{"compound": "zircon-type hafnium silicate", "system": "Co(Hf), total magnetic moment 6 μB for q = +1 and 5 μB for q = 0", "method": "HSE06 + one-dimensional multiphonon theory", "remark": "the same atoms are lower as another defect; the spin is unsure; the carrier changes its orbital on the way; a real capture probably passes through an excited state; from an extrapolated curve; such values missed their lab check badly, and real capture can be far faster", "direct multiphonon capture cross-section at 300 K (hole capture at charge 0) [cm²]": 6.4e-16, "direct multiphonon capture cross-section at 150 K (hole capture at charge 0) [cm²]": 1.2e-16, "direct multiphonon capture cross-section at 450 K (hole capture at charge 0) [cm²]": 1.5e-15, "direct multiphonon capture coefficient at 300 K (hole capture at charge 0) [cm³/s]": 3.9e-09, "activation energy of the capture cross-section near 300 K (hole capture at charge 0) [eV]": 0.06}
{"compound": "rutile SnO2", "space_group": "P42/mnm", "system": "Cr on Sn's site, net spin 1 μB at charge +1 and 2 μB at charge 0", "method": "HISS + one-dimensional multiphonon theory with HSE06 coupling", "remark": "the spin is unsure; other routes probably dominate; such values missed their lab check badly, and real capture can be far faster", "direct multiphonon capture cross-section at 300 K (hole capture at charge 0) [cm²]": 1.1e-18}
{"compound": "zinc blende indium phosphide", "space_group": "#216", "system": "Ni(In), total magnetic moment 3 μB for q = 0 and 2 μB for q = -1", "method": "r2SCAN + one-dimensional multiphonon theory with HSE06 coupling", "remark": "from an extrapolated curve; other routes probably dominate; such values missed their lab check badly, and real capture can be far faster", "direct multiphonon capture cross-section at 300 K (electron capture at charge 0) [cm²]": 4.3e-21}
{"compound": "4H-silicon carbide", "system": "Ru(i), total magnetic moment 0 μB for q = 0 and 1 μB for q = -1", "method": "HSE06 + one-dimensional multiphonon theory", "remark": "one charge is never the lowest (negative U); such values missed their lab check badly, and real capture can be far faster", "direct multiphonon capture cross-section at 300 K (electron capture at charge 0) [cm²]": 1.9e-15, "direct multiphonon capture cross-section at 150 K (electron capture at charge 0) [cm²]": 2.3e-15, "direct multiphonon capture cross-section at 450 K (electron capture at charge 0) [cm²]": 1.7e-15, "direct multiphonon capture coefficient at 300 K (electron capture at charge 0) [cm³/s]": 3.7e-08, "activation energy of the capture cross-section near 300 K (electron capture at charge 0) [eV]": -0.01}
{"compound": "m-zirconia", "system": "C(O), O site with 3 Zr ligands, mean bond length 2.09 Å, net spin moment 2 μB when the charge is +2 and 1 μB when it is +1, metastable geometry at charge +2", "method": "DD-r2SCAN + one-dimensional multiphonon theory with HSE06 coupling", "remark": "one charge is never the lowest (negative U); other routes probably dominate; such values missed their lab check badly, and real capture can be far faster", "direct multiphonon capture cross-section at 300 K (electron capture at charge +2) [cm²]": 2.7e-22}
{"compound": "monoclinic hafnium oxide", "system": "N(i)–Ti(Hf) complex, total magnetic moment 1 μB for q = +2 and 0 μB for q = +1", "method": "HISS + one-dimensional multiphonon theory with HSE06 coupling", "remark": "a lower electronic state was found; the host also self-traps holes; such values missed their lab check badly, and real capture can be far faster", "direct multiphonon capture cross-section at 300 K (hole capture at charge +1) [cm²]": 6.2e-18}
{"compound": "c-boron nitride", "system": "Cu-for-B substitution, net spin 2 μB at charge 0 and 1 μB at charge -1, in a metastable form at charge 0", "method": "DD-r2SCAN + one-dimensional multiphonon theory with HSE06 coupling", "remark": "the carrier changes its orbital on the way; from an extrapolated curve; other routes probably dominate; such values missed their lab check badly, and real capture can be far faster", "direct multiphonon capture cross-section at 300 K (hole capture at charge -1) [cm²]": 2.8e-21}
{"compound": "alpha-quartz silica", "space_group": "#154", "system": "B(i), total magnetic moment 0 μB for q = +1 and 1 μB for q = 0, metastable configuration at q = +1", "method": "HSE06 + one-dimensional multiphonon theory", "remark": "one charge is never the lowest (negative U); from an extrapolated curve; other routes probably dominate; such values missed their lab check badly, and real capture can be far faster", "direct multiphonon capture cross-section at 300 K (electron capture at charge +1) [cm²]": 9.3e-17, "direct multiphonon capture cross-section at 150 K (electron capture at charge +1) [cm²]": 5e-17, "direct multiphonon capture cross-section at 450 K (electron capture at charge +1) [cm²]": 2e-16, "direct multiphonon capture coefficient at 300 K (electron capture at charge +1) [cm³/s]": 1.6e-09, "activation energy of the capture cross-section near 300 K (electron capture at charge +1) [eV]": 0.04}